Simulation summary

Formula & Space group & System & Method & Shortest distance from Sc to the nearest Sc [Å] & Shortest distance from Sc to the nearest Al [Å] & Shortest distance from Al to the nearest Al [Å] \\
\hline
Al$_{3}$Sc & #221 & aluminum atoms randomly occupying scandium lattice sites, 2.9 per 100 lattice sites, or 12% of the Sc sites & DFT (PBEsol) & 3.98 & 2.83 & 2.81 \\